First-principles data

- Mg2Si in Fm-3m, -1.2% uniaxial strain along [111]: PBE E(ε) − E(0) 1.100 meV/atom, uniaxial stress (tension positive) -1.372 GPa
- SrGaSiH in P3m1, +2% biaxial strain in the (0001) plane, other dimensions held: PBEsol E(ε) − E(0) 8.015 meV/atom, average in-plane normal stress (+ tensile, − compressive) 3.545 GPa
- 3C-SiC, +0.8% uniaxial strain along [110]: PET-MAD-S 1.6 (machine-learned potential) E(ε) − E(0) 0.808 meV/atom, uniaxial stress (tension positive) 3.216 GPa
- ZnMgSe2 in No. 166, -1% biaxial strain in the (0001) plane: SevenNet-l3i5 (machine-learned potential) E(ε) − E(0) 1.711 meV/atom, average in-plane normal stress (+ tensile, − compressive) -1.377 GPa
- zinc-blende AlP in F-43m, +1% uniaxial strain along [001]: GFN1-xTB (tight binding) E(ε) − E(0) 0.464 meV/atom, uniaxial stress (tension positive) 0.676 GPa
- InAlP2 in P-4m2, -1.6% uniaxial strain along [110]: PET-OMat-S (machine-learned potential) E(ε) − E(0) 1.197 meV/atom, uniaxial stress (tension positive) -1.032 GPa
- galena (PbS) in No. 225, +2.4% biaxial strain in the (001) plane: PBE E(ε) − E(0) 12.00 meV/atom, average in-plane normal stress (+ tensile, − compressive) 2.805 GPa
- α-GaN, -2.25% biaxial strain in the (0001) plane, other dimensions held: GFN1-xTB (tight binding) E(ε) − E(0) 10.33 meV/atom, average in-plane normal stress (+ tensile, − compressive) -5.968 GPa
- rutile-type RuO2, +2% biaxial strain in the (001) plane: GFN1-xTB (tight binding) E(ε) − E(0) 8.209 meV/atom, average in-plane normal stress (+ tensile, − compressive) 5.269 GPa
- fcc Al, -1% biaxial strain in the (110) plane: RPBE (remark: doubtful: the k-mesh, or the interpolation on it, may be too coarse) E(ε) − E(0) 0.471 meV/atom, average in-plane normal stress (+ tensile, − compressive) -0.896 GPa
- rock salt SrS in No. 225, +4.5% biaxial strain in the (111) plane, other dimensions held: r2SCAN E(ε) − E(0) 38.61 meV/atom, average in-plane normal stress (+ tensile, − compressive) 4.579 GPa
- TiSiC2 in R3m, -1% biaxial strain in the (0001) plane: WC E(ε) − E(0) 3.133 meV/atom, average in-plane normal stress (+ tensile, − compressive) -4.213 GPa
- GaScN2 in No. 166, +1% biaxial strain in the (0001) plane: PET-MAD-S 1.6 (machine-learned potential) E(ε) − E(0) 3.403 meV/atom, average in-plane normal stress (+ tensile, − compressive) 5.187 GPa
- B2AsSb in No. 115, +3.6% biaxial strain in the (001) plane, other dimensions held: PBEsol E(ε) − E(0) 33.68 meV/atom, average in-plane normal stress (+ tensile, − compressive) 8.875 GPa
- perovskite TaKO3, -1.5% uniaxial strain along [001]: PET-OMAD-S (machine-learned potential) E(ε) − E(0) 3.864 meV/atom, uniaxial stress (tension positive) -6.656 GPa
- La2O2Te in No. 139, +1.5% biaxial strain in the (001) plane: PBEsol E(ε) − E(0) 4.635 meV/atom, average in-plane normal stress (+ tensile, − compressive) 2.345 GPa